Simulation summary

At the HSE06 ΔSCF on r2SCAN+rVV10 geometries level, an O atom (in C9H21O3Ti; bonded to C and Ti, and to Zr of the surface) of the adsorbed product of the step O-H* + Ti(OiPr)4 → O-Ti(OiPr)3* + iPrOH on OH-terminated m-ZrO₂(001) (7.5 bridging OH nm⁻²) (surface concentration Γ = 0.93 nm⁻²) (remark: not checked against measurements; the product may have lower forms) shows a core-level O 1s binding-energy shift relative to O bonded to C and Ti in gaseous Ti(OiPr)4 of -0.14 eV. At the r2SCAN ΔSCF level, an O atom (neighbours Ga at 1.87 Å (which has 4 O), Zn at 2.03 Å (4 O), In at 2.19 Å (4 O); 2.61 Å from the defect) at interstitial H (charge -1; as H on metal; nearest metals Ga at 1.6 Å, In at 1.9 Å, Ga at 2.9 Å, In at 3.3 Å and Ga at 3.4 Å) in amorphous In-Ga-Zn oxide (In:Ga:Zn = 2:3:1) (remark: not checked against measurements; a learned potential made the glass; usually not the lowest form at this charge; includes a lasting rearrangement of the glass; without the cell's charged background, about 0.2 eV higher per unit of positive charge) shows an O 1s chemical shift in binding energy, referenced to the average of all O sites in the defect-free film of -0.43 eV. At the PBEsol ΔSCF on HSE06 geometries level, an O atom (bonded to 1 C at 1.24 Å and 1 Zn at 1.97 Å with an angle of 144°; bonded to the added C; 4.6 Å into the amorphous InGaZnO4 from the interface) at C on O's site with added F (charge +5; 4.4 Å into the amorphous InGaZnO4 from the interface) in a stack of amorphous SiO₂ on an amorphous InGaZnO₄ substrate (structural model 2) (remark: atoms' shifts narrowly missed their lab check; one small model of the interface; includes a wider rearrangement of the stack; an unsure alignment; atoms move off their sites) shows an O 1s BE shift vs. the same atom without the defect of 2.01 eV, an initial-state O 1s binding energy shift relative to the same atom in the defect-free structure of 1.40 eV and a screening part of the defect-induced O 1s core-level shift (same atom, with vs. without the defect) of 0.61 eV. At the HSE06 ΔSCF level, an O atom (bonded to 2 Si at 1.63 to 1.67 Å with an angle of 134°; 2.9 Å from the defect's centre; 0.3 Å into the amorphous SiO2 from the interface) at a Si dangling bond (backed by two O and one Si) with added OH (charge 0; 1.6 Å into the amorphous SiO2 from the interface) in a stack of SiO2 on Si(110) (remark: atoms' shifts narrowly missed their lab check; one small model of the interface) shows an O 1s BE shift vs. the same atom without the defect of 0.19 eV. At the r2SCAN ΔSCF on r2SCAN+rVV10 geometries level, an O atom (in C12H21O2Ti; bonded to C and Ti; accepting an H bond from O; one of 2 alike) of the adsorbed product of the step O-H* + Ti(C5Me5)(OMe)3 → O-Ti(C5Me5)(OMe)2* + MeOH on hydroxylated anatase TiO₂(001) surface (4.7 terminal OH/nm²) (surface concentration Γ = 0.78 nm⁻²) (remark: not checked against measurements; the real surface's full reconstruction is left out; the product may have lower forms) shows a core-level O 1s binding-energy shift (relative to O bonded to C and Ti in gaseous Ti(C5Me5)(OMe)3) of 0.17 eV, an initial-state part of the O 1s shift (relative to O bonded to C and Ti in gaseous Ti(C5Me5)(OMe)3) of 1.21 eV and a final-state (screening) part of the O 1s shift (relative to O bonded to C and Ti in gaseous Ti(C5Me5)(OMe)3) of -1.04 eV. According to r2SCAN ΔSCF, an O atom (neighbours Ga at 1.90 Å (which has 4 O), Zn at 2.02 Å (4 O), In at 2.10 Å (5 O), Zn at 2.41 Å (5 O); 2.47 Å from the defect) at an O vacancy (charge 0; the missing O was bonded to 1 In, 1 Ga and 2 Zn; nearest metals Zn at 1.6 Å, Zn at 1.7 Å, In at 2.2 Å, Ga at 2.4 Å and Zn at 2.8 Å) in amorphous In-Ga-Zn oxide (In:Ga:Zn = 1:3:6) (remark: not checked against measurements; a learned potential made the glass) has an O 1s chemical shift in binding energy, referenced to the average of all O sites in the defect-free film of -0.14 eV. According to LAK ΔSCF on r2SCAN geometries, an O atom (of a hydroxyl; neighbours Ga at 1.95 Å (which has 4 O), In at 2.23 Å (6 O); H at 0.982 Å; 0.98 Å from the defect) at an O vacancy holding two H (charge +2; as one H on metal and a hydroxyl; the missing O was bonded to 1 In and 2 Ga; nearest metals Ga at 1.8 Å, Ga at 1.9 Å, In at 2.3 Å, Ga at 3.1 Å and Ga at 3.3 Å) in a-In-Ga-O (cation ratio In:Ga = 1:5) (remark: a learned potential made the glass; without the cell's charged background, about 0.2 eV higher per unit of positive charge) has an O 1s chemical shift in binding energy, referenced to the average of all O sites in the defect-free film of 1.30 eV. According to HSE06 ΔSCF on r2SCAN+rVV10 geometries, an O atom (in CH4GaO; bonded to H and Ga, and to Zn of the surface) of the adsorbed product of the step O-GaMe2* + H2O → O-GaMe(OH)* + CH4 (earlier: GaMe3 binds at O-H and loses Me as CH4) on hydroxylated wz-ZnO(0001) (5.6 μ-OH nm⁻²) (surface concentration Γ = 0.92 nm⁻²) (remark: not checked against measurements; the slab has an unscreened polarization field; the product may have lower forms) has an oxygen 1s core-electron binding energy shift (ΔCEBE) from O bonded to 2 H in gaseous H₂O of -4.89 eV. At the r2SCAN ΔSCF on HSE06 geometries level, an O atom (bonded to 1 Si at 1.61 Å and 1 As at 1.83 Å with an angle of 114°; bonded to the added As; 3.0 Å into the amorphous SiO2 from the interface at the Si face (0001) of 4H-SiC) at a Si dangling bond (backed by three O) with As in place of the Si (charge 0; 4.7 Å into the amorphous SiO2 from the interface at the Si face (0001) of 4H-SiC) in a stack of SiO2 on the polar faces of 4H-SiC (remark: atoms' shifts narrowly missed their lab check; one small model of the interface) shows an O 1s binding energy shift relative to the average inside the defect-free amorphous SiO₂ of -0.77 eV. According to HSE06 ΔSCF on r2SCAN geometries, an O atom (of a hydroxyl; neighbours Ga at 1.87 Å (which has 4 O), Ga at 1.96 Å (5 O); H at 0.986 Å; 0.99 Å from the defect) at interstitial H (charge -1; as a hydroxyl; nearest metals Ga at 2.5 Å, Ga at 2.5 Å, Ga at 2.7 Å, Ga at 2.9 Å and Ga at 3.1 Å) in amorphous Ga₂O₃ (remark: a learned potential made the glass; metals trap two of the electrons; without the cell's charged background, about 0.2 eV higher per unit of positive charge) has an O 1s chemical shift in binding energy, referenced to the average of all O sites in the defect-free film of 1.50 eV. At the HSE06 ΔSCF on r2SCAN geometries level, an O atom (neighbours Ga at 1.93 Å (which has 4 O), In at 2.12 Å (4 O), In at 2.18 Å (5 O), In at 2.42 Å (6 O); 2.65 Å from the defect) at an O vacancy with one H 4.3 Å away (charge -1; as H on metal; the missing O was bonded to 1 In and 2 Ga; the metals nearest to the vacant site are Ga at 1.6 Å, Ga at 1.7 Å, In at 1.8 Å, Ga at 2.7 Å and Ga at 4.2 Å) in a-In-Ga-O (cation ratio In:Ga = 1:1) (remark: not checked against measurements; a learned potential made the glass; metals trap two of the electrons, and in HSE06 such forms are almost never as stable as charge +1; without the cell's charged background, about 0.2 eV higher per unit of positive charge) shows an O 1s chemical shift in binding energy, referenced to the average of all O sites in the defect-free film of 0.42 eV. At the LAK ΔSCF on r2SCAN geometries level, an O atom (bonded to 2 Hf at 2.01 to 2.02 Å and 1 Ti at 2.13 Å; 2.9 Å from the defect's centre; 2.1 Å into the monoclinic HfO2(001) from the electrode's outer plane) at interstitial C (0.5 Å outside the electrode's outer plane) in a stack of monoclinic HfO₂(001) sandwiched between Ti₃AlC(001) electrodes (remark: atoms' shifts narrowly missed their lab check; one small model of the interface; the stack's own moments are left out) shows an O 1s BE shift vs. the same atom without the defect of -0.15 eV. At the r2SCAN ΔSCF on HSE06 geometries level, an O atom (bonded to 3 Al at 1.76 to 1.91 Å; 2.7 Å from the defect's centre; 4.2 Å into the amorphous Al2O3 from the interface) at an O vacancy with added F (charge +1; 1.8 Å into the amorphous Al2O3 from the interface) in a stack of all-amorphous Al₂O₃-on-In₃GaZn₂O₈ stack (remark: atoms' shifts narrowly missed their lab check; one small model of the interface; includes a wider rearrangement of the stack) shows an O 1s BE shift vs. the same atom without the defect of 0.74 eV. At the r2SCAN ΔSCF level, Mg on Ga's site next to O on P's site in zinc-blende GaP (space group F-43m) (charge 0, atom: O with 1 Mg at 2.10 Å and 3 Ga at 2.13 to 2.14 Å, part of the defect) (remark: such values missed their lab check; one k-point can split like atoms by about 0.3 eV) shows an O 1s XPS chemical shift vs. O on the P site (q = +1) of 0.10 eV, an initial-state term of ΔEB(O 1s) (reference: O on the P site, defect charge +1) of 0.11 eV and a core-hole screening contribution to the O 1s binding-energy shift with respect to substitutional O_P with charge +1 of -0.01 eV. According to LAK ΔSCF on r2SCAN geometries, an O atom (of a hydroxyl; neighbours Zn at 2.05 Å (which has 4 O), Zn at 2.12 Å (4 O), In at 2.25 Å (6 O); H at 0.971 Å; 0.97 Å from the defect) at interstitial H (charge +1; as a hydroxyl; nearest metals Zn at 2.4 Å, Zn at 2.5 Å, In at 2.7 Å, In at 2.7 Å and Zn at 3.0 Å) in a-In-Zn-O (cation ratio In:Zn = 1:2) (remark: a learned potential made the glass; without the cell's charged background, about 0.2 eV higher per unit of positive charge) has an O 1s chemical shift in binding energy, referenced to the average of all O sites in the defect-free film of 2.24 eV. At the HSE06 ΔSCF level, an O atom (bonded to 1 C at 1.24 Å and 1 In at 2.28 Å with an angle of 128°; bonded to the added C; 1.5 Å into the amorphous InGaZn4O7 from the interface) at C on O's site with added H (charge +7; 2.8 Å into the amorphous InGaZn4O7 from the interface) in a stack of amorphous Al2O3 on amorphous InGaZn4O7 (remark: atoms' shifts narrowly missed their lab check; one small model of the interface; includes a wider rearrangement of the stack; an unsure alignment; atoms move off their sites) shows an O 1s binding energy shift relative to the average inside the defect-free amorphous InGaZn₄O₇ of 2.82 eV. According to HSE06 ΔSCF, an O atom (bonded to 3 Al at 1.75 to 1.92 Å; 2.6 Å from the defect's centre; 2.8 Å into the amorphous Al2O3 from the interface at the Ga face (0001) of GaN) at an O vacancy with added 2 F (charge 0; 0.7 Å into the amorphous Al2O3 from the interface at the Ga face (0001) of GaN) in a stack of Al2O3 on GaN(0001) (remark: atoms' shifts narrowly missed their lab check; one small model of the interface; the glass has partly ordered) has an O 1s BE shift vs. the same atom without the defect of -0.45 eV. At the LAK ΔSCF on r2SCAN geometries level, an O atom (of a hydroxyl; neighbours Zn at 1.93 Å (which has 4 O), In at 2.06 Å (5 O); H at 0.972 Å; 0.97 Å from the defect) at interstitial H (charge -1; as a hydroxyl; nearest metals In at 2.5 Å, Zn at 2.7 Å, Zn at 2.7 Å, In at 3.6 Å and Ga at 3.6 Å) in amorphous InGaZnO4 of low density (4.75 g/cm³) (remark: a learned potential made the glass; metals trap two of the electrons, and in HSE06 such forms are almost never as stable as charge +1; without the cell's charged background, about 0.2 eV higher per unit of positive charge) shows an O 1s chemical shift in binding energy, referenced to the average of all O sites in the defect-free film of 1.12 eV. At the HSE06 ΔSCF on r2SCAN geometries level, an O atom (neighbours Ga at 1.87 Å (which has 4 O), Ga at 1.89 Å (4 O), Ga at 2.03 Å (5 O), Zn at 2.49 Å (5 O)) in a-Ga-Zn-O (cation ratio Ga:Zn = 5:1) (melt-quench model no. 8, without defects) (remark: not checked against measurements; a learned potential made the glass) shows an O 1s chemical shift in binding energy, referenced to the average of all O sites in the defect-free film of 0.04 eV. According to HSE06 ΔSCF on r2SCAN geometries, an O atom (of a hydroxyl; neighbours Zn at 2.04 Å (which has 4 O), Zn at 2.12 Å (5 O), Zn at 2.34 Å (4 O); H at 0.995 Å; 1.0 Å from the defect) at interstitial H (charge -1; as a hydroxyl; nearest metals Zn at 2.3 Å, Zn at 2.4 Å, Zn at 2.5 Å, Ga at 2.5 Å and Zn at 2.7 Å) in amorphous Ga-Zn oxide (Ga:Zn = 1:5) (remark: a learned potential made the glass; metals trap two of the electrons, and in HSE06 such forms are almost never as stable as charge +1; includes a lasting rearrangement of the glass; without the cell's charged background, about 0.2 eV higher per unit of positive charge) has an O 1s chemical shift in binding energy, referenced to the average of all O sites in the defect-free film of 0.55 eV. According to LAK ΔSCF on r2SCAN geometries, an O atom (neighbours In at 2.05 Å (which has 4 O), In at 2.11 Å (6 O), In at 2.13 Å (4 O); 2.97 Å from the defect) at an O vacancy with one H 3.7 Å away (charge -1; as H on metal; the missing O was bonded to 2 In and 1 Ga; the metals nearest to the vacant site are In at 2.0 Å, In at 2.0 Å, In at 3.4 Å, In at 3.4 Å and In at 3.5 Å) in a-In-Ga-O (cation ratio In:Ga = 3:1) (remark: not checked against measurements; a learned potential made the glass; metals trap two of the electrons, and in HSE06 such forms are almost never as stable as charge +1; without the cell's charged background, about 0.2 eV higher per unit of positive charge) has an O 1s chemical shift in binding energy, referenced to the average of all O sites in the defect-free film of -0.72 eV. According to HSE06 ΔSCF, an O atom (bonded to 1 Ga at 1.84 Å, 1 Zn at 2.04 Å and 1 In at 2.16 Å; 2.7 Å from the defect's centre; 1.7 Å into the amorphous InGaZnO4 from the interface) at an O vacancy (charge 0; 3.9 Å into the amorphous InGaZnO4 from the interface) in a stack of all-amorphous Al₂O₃-on-InGaZnO₄ stack (remark: atoms' shifts narrowly missed their lab check; one small model of the interface; includes a wider rearrangement of the stack) has an O 1s binding energy shift relative to the average inside the defect-free amorphous InGaZnO₄ of 0.00 eV. According to HSE06 ΔSCF on r2SCAN geometries, an O atom (neighbours In at 2.04 Å (which has 4 O), In at 2.12 Å (5 O), In at 2.15 Å (5 O); 2.58 Å from the defect) at an O vacancy (charge +2; the missing O was bonded to 3 In; nearest metals In at 2.4 Å, In at 2.5 Å, In at 3.0 Å, Zn at 3.1 Å and In at 3.2 Å) in amorphous phase of In-Ga-Zn-O with 3:1:1 cation stoichiometry (remark: not checked against measurements; a learned potential made the glass; without the cell's charged background, about 0.2 eV higher per unit of positive charge) has an O 1s chemical shift in binding energy, referenced to the average of all O sites in the defect-free film of 0.29 eV. According to PBEsol ΔSCF on HSE06 geometries, an O atom (bonded to 3 Hf at 2.02 to 2.09 Å; 2.5 Å from the defect's centre; 3.3 Å into the monoclinic HfO2 from the interface) at an O vacancy (charge -1; spin moment 1 μB; 2.5 Å into the monoclinic HfO2 from the interface) in a stack of monoclinic HfO2(001) on amorphous SiO2 (remark: atoms' shifts narrowly missed their lab check; one small model of the interface; the mean of any spin-split line) has an O 1s binding energy shift with respect to the average peak position within the monoclinic HfO₂ without the defect of -0.50 eV.